Computed values

When the reaction Mo(CO)6 → Mo(CO)5* + CO at a full inhibitor layer of hexafluoroacetylacetone (enol) (bound by Hhfac + OH* → C5HO2F6* + H2O; 2.7 per nm²), less one molecule per cell, on amorphous Al2O3 with 7.2 OH per nm² (1.11 nm² cell) is calculated with HSE06-D3(BJ)//r²SCAN+rVV10 (remark: not checked against measurements; one patch of a glass that a learned potential made; the slab has a lower form), the adsorbed-product state energy with respect to the isolated reactants is 1.33 eV and the ΔEr for non-interacting reactants going to non-interacting products is 1.06 eV.

When CCCCC* dissociation into CCCC* and C* on the Si-terminated Mo3Si(110) surface is calculated with RPBE//rev-vdW-DF2 (remark: not checked against measurements), the reaction energy E_rxn, non-interacting separate adsorbates is 0.96 eV.

When the surface reaction Mo(CH2CHCH2)4(ads) + O(ads) → Mo(CH2CHCH2)3(CH2CHCH)(ads) + OH(ads) on Mo(110) is calculated with RPBE//rev-vdW-DF2 (remark: this method puts whole depositions too far uphill), the reaction energy E_rxn, non-interacting separate adsorbates is -2.06 eV.

We ran r²SCAN+rVV10//rev-vdW-DF2 on CH3C(O)CH2O(a) → CH3C(CH2)O(a) + O(a) on the Cu(111) facet (remark: not checked against measurements) and found that its reaction energy E_rxn, non-interacting separate adsorbates is 0.01 eV.

When the reaction SiH3CH3(g) + H* → SiH2CH3* + H2(g) (exchange with a surface group; the two bonds swap partners) at a surface Ge atom next to Si on hydrogen-terminated Si(001)-2×1 surface (in-plane supercell area of 2.36 nm²) is calculated with r²SCAN+rVV10 (remark: not checked against measurements; a state may be no true minimum), the reaction energy from isolated reactants to adsorbed products (before desorption) is -0.35 eV and the desorption energy of the gas-phase product is 0.02 eV.

When the reaction O-H* + Zr(NMe2)4 → O-Zr(NMe2)3* + HNMe2 (Zr(NMe2)4 = tetrakis(dimethylamido)zirconium) at a full inhibitor layer of acetic acid (bound by AcOH + OH* → C2H3O2* + H2O; 3.4 per nm²), less one molecule per cell, on amorphous SiO2 with 4.1 OH/nm² (A = 1.45 nm² per cell) is calculated with ωB97M-V//r²SCAN+rVV10 (remark: not checked against measurements; one patch of a glass that a learned potential made; the slab has a lower form), the adsorbed-product state energy with respect to the isolated reactants is -2.59 eV and the ΔEr for non-interacting reactants going to non-interacting products is -1.54 eV.

We ran optB88-vdW//rev-vdW-DF2 on the reaction Al(CH3CH(CH2)CH3)3Cl* + ScCp2* → Sc(CH3CH(CH2)CH3)Cp2* + Al(CH3CH(CH2)CH3)2Cl* on Al/Sc-terminated Al3Sc(111) (remark: this method puts whole depositions too far uphill; a pose with a barely broken bond is lower) and found that its reaction energy E_rxn, non-interacting separate adsorbates is -0.05 eV.

We ran r²SCAN+rVV10//rev-vdW-DF2 on the reaction Ir(cyclo[CCHCHCHCH])(CO)2* → Ir(CO)2* + cyclo[CCHCHCHCH]* on Al/Ir-terminated IrAl(110) (remark: this method puts whole depositions too far uphill) and found that its reaction energy E_rxn, non-interacting separate adsorbates is 0.57 eV.

We ran rev-vdW-DF2 on the reaction SiH* → H* + Si* on Sc/Si-terminated ScSi(010) (axes c < a < b) (remark: not checked against measurements; the program warned about an electronic state) and found that its reaction energy E_rxn, non-interacting separate adsorbates is -0.17 eV.

When Al–I bond cleavage (Al(N(CH3)2)2I* → Al(N(CH3)2)2* + I*) on the Al termination of γ-TiAl(110) is calculated with RPBE//rev-vdW-DF2 (remark: this method puts whole depositions too far uphill), the reaction energy E_rxn, non-interacting separate adsorbates is -0.03 eV.

When the dissociation of Si(CH3)2(OC(CH3)(CHC(CH3)(O)))* into acac* and Si(CH3)2* on the Ni(111) surface (acac: acetylacetonate) is calculated with rev-vdW-DF2 (remark: not checked against measurements), the reaction energy E_rxn, non-interacting separate adsorbates is 0.30 eV.

When the reaction P-O + HF → P-F + H-O of one molecule with one P-O bond in B- and P-doped silica glass with B:P:Si = 3:2:14 (simulated as Si28B6P4O75) (minimum from a search over such bonds) is calculated with r²SCAN on r²SCAN+rVV10 geometries (remark: the same calculation in r2SCAN+rVV10 missed its lab check on reaction energies; the glass is a bond-switching model), the reaction energy relative to the gas-phase molecule and the pristine glass (negative = exothermic) is -0.61 eV.